First-principles data

Task: estimate the PBE result for a sheet of SnPtS2Se2 (space group C2/m) (2 layers).
Answer: electron affinity 4.95 eV

Q: What does PBE0@PBE give for SnZnTe2 (space group R3m)?
A: The theoretical minimum direct band gap is 0.883 eV.